In3Ga2PSb4 in R3m, #160, Te dopant on a Sb site (Te(Sb)) (site 2 of 4), on 1 of 16 sublattice sites by HSE06 => mean density of states in a window of roughly ±0.4 eV centred on EF 0.081 states/eV per atom